compound	space group	functional	result	experiment
F11 Sr3 Ta1	No. 63	r²SCAN+rVV10	D_calc 5.80 g/cm^3; atomisation energy per atom 5.59 eV atom⁻¹	-
In1 Na1 O4 Sn1	No. 26	r²SCAN	D_calc 6.19 g/cm^3; E_compound − E_competing phases -5 meV per atom; atomisation energy per atom 4.48 eV atom⁻¹	-
Ba3(PO4)2	R-3m	r²SCAN	D_calc 5.22 g/cm^3; E_compound − E_competing phases -144 meV per atom; atomisation energy per atom 5.89 eV atom⁻¹	density 5.25 g/cm³
Bi4 Sb5 Sn3 Sr4 Th8	No. 186	r²SCAN+rVV10	D_calc 7.90 g/cm^3; E_compound − E_competing phases 81 meV per atom; atomisation energy per atom 4.82 eV atom⁻¹; electronic density of states at the Fermi level N(EF) 0.23 per eV per atom	-
Al1 Cd1 F6 Li1	No. 182	r²SCAN+rVV10	D_calc 4.30 g/cm^3; E_compound − E_competing phases 12 meV per atom; atomisation energy per atom 4.63 eV atom⁻¹	-
Ta3W2Ni4	R-3m	r²SCAN	D_calc 15.16 g/cm^3; E_compound − E_competing phases 106 meV per atom; atomisation energy per atom 6.64 eV atom⁻¹; electronic density of states at the Fermi level N(EF) 0.82 per eV per atom	-
F4 Tl2 V1	No. 139	r²SCAN+U	D_calc 7.42 g/cm^3; E_compound − E_competing phases 31 meV per atom	-
Mg1 O3 Rb4	No. 2	r²SCAN+rVV10	D_calc 3.93 g/cm^3; E_compound − E_competing phases 49 meV per atom; atomisation energy per atom 3.26 eV atom⁻¹	-
PdHf8As4Te8	R-3m	r²SCAN	D_calc 9.05 g/cm^3; E_compound − E_competing phases 42 meV per atom; atomisation energy per atom 5.02 eV atom⁻¹; electronic density of states at the Fermi level N(EF) 0.35 per eV per atom	-
Ba4 Ir3 Si20	No. 223	r²SCAN	D_calc 5.02 g/cm^3; E_compound − E_competing phases 76 meV per atom; atomisation energy per atom 4.89 eV atom⁻¹; electronic density of states at the Fermi level N(EF) 0.55 per eV per atom	-
RbY18Au38	P4/mmm	r²SCAN	D_calc 12.38 g/cm^3; E_compound − E_competing phases 30 meV per atom; atomisation energy per atom 4.45 eV atom⁻¹; electronic density of states at the Fermi level N(EF) 0.38 per eV per atom	-
ordered Ga0.5Al0.5Te	No. 8	r²SCAN+rVV10	D_calc 4.71 g/cm^3; E_compound − E_competing phases -4 meV per atom; atomisation energy per atom 3.39 eV atom⁻¹	-
Mg2 O3 Zn1	No. 63	r²SCAN	D_calc 4.76 g/cm^3; E_compound − E_competing phases 30 meV per atom; atomisation energy per atom 4.73 eV atom⁻¹	-
PtAg2	P-3m1	r²SCAN	D_calc 13.94 g/cm^3; E_compound − E_competing phases 0 meV per atom; atomisation energy per atom 3.86 eV atom⁻¹; electronic density of states at the Fermi level N(EF) 0.35 per eV per atom	-
Pd1 Ti6 Zn1	No. 200	r²SCAN+rVV10	D_calc 5.98 g/cm^3; E_compound − E_competing phases 10 meV per atom; atomisation energy per atom 4.69 eV atom⁻¹; electronic density of states at the Fermi level N(EF) 1.00 per eV per atom	-
Se5 Te1 W3	No. 8	r²SCAN+rVV10	D_calc 9.15 g/cm^3; atomisation energy per atom 5.09 eV atom⁻¹	-
Ga3 Li1 Ni4 O16 Rh4	No. 115	r²SCAN	D_calc 6.38 g/cm^3; E_compound − E_competing phases 29 meV per atom; atomisation energy per atom 4.80 eV atom⁻¹; electronic density of states at the Fermi level N(EF) 0.52 per eV per atom	-
Br5 Cs3 Cu2	No. 62	r²SCAN+rVV10	D_calc 4.44 g/cm^3; E_compound − E_competing phases -5 meV per atom; atomisation energy per atom 3.19 eV atom⁻¹	-
Al1 Fe1 Ni6	No. 123	r²SCAN	D_calc 8.27 g/cm^3; E_compound − E_competing phases 1 meV per atom; atomisation energy per atom 4.80 eV atom⁻¹; electronic density of states at the Fermi level N(EF) 0.48 per eV per atom	-
Hg1 Na2 Te1	No. 225	r²SCAN+rVV10	D_calc 5.82 g/cm^3; E_compound − E_competing phases 64 meV per atom; atomisation energy per atom 2.14 eV atom⁻¹	-
Al2 Ga1 N3	No. 9	r²SCAN	D_calc 4.27 g/cm^3; E_compound − E_competing phases 17 meV per atom; atomisation energy per atom 5.35 eV atom⁻¹	-
Mg2 S3 Sb2 Sr4	No. 164	r²SCAN+rVV10	D_calc 3.92 g/cm^3; E_compound − E_competing phases 46 meV per atom; atomisation energy per atom 4.12 eV atom⁻¹	-
Ru15 Si16 W1	No. 225	r²SCAN	D_calc 8.95 g/cm^3; E_compound − E_competing phases 38 meV per atom; atomisation energy per atom 6.13 eV atom⁻¹; electronic density of states at the Fermi level N(EF) 0.17 per eV per atom	-
Cu1 O6 Pa1 Y2	No. 166	r²SCAN	D_calc 6.63 g/cm^3; E_compound − E_competing phases 46 meV per atom; atomisation energy per atom 6.95 eV atom⁻¹	-
Fe1 Hf1 Sn1	No. 216	r²SCAN	D_calc 9.75 g/cm^3; E_compound − E_competing phases 129 meV per atom; atomisation energy per atom 4.90 eV atom⁻¹; electronic density of states at the Fermi level N(EF) 0.38 per eV per atom	-
Rh2IrIn3	Immm	r²SCAN	D_calc 12.41 g/cm^3; atomisation energy per atom 4.60 eV atom⁻¹; electronic density of states at the Fermi level N(EF) 0.308 per eV per atom	-
Pd8AlGe2	Immm	r²SCAN	D_calc 10.31 g/cm^3; E_compound − E_competing phases 23 meV per atom; atomisation energy per atom 4.54 eV atom⁻¹; electronic density of states at the Fermi level N(EF) 0.29 per eV per atom	-
Ag7 F48 Gd1 In1 Mn7	No. 1	r²SCAN+U	D_calc 4.57 g/cm^3	-
BaCaCoN2	C2/m	r²SCAN	D_calc 4.60 g/cm^3; E_compound − E_competing phases 55 meV per atom; atomisation energy per atom 4.35 eV atom⁻¹	-
Cs1 In1 Sn4 Ti3	No. 191	r²SCAN+rVV10	D_calc 6.37 g/cm^3; E_compound − E_competing phases 149 meV per atom; atomisation energy per atom 3.80 eV atom⁻¹; electronic density of states at the Fermi level N(EF) 0.35 per eV per atom	-
La5BiTi6Sb6O36	C2	HSE06	D_calc 5.71 g/cm^3; E_compound − E_competing phases 4 meV per atom	-
Ni9 Te8	No. 187	r²SCAN	D_calc 8.55 g/cm^3; atomisation energy per atom 3.61 eV atom⁻¹; electronic density of states at the Fermi level N(EF) 0.608 per eV per atom	-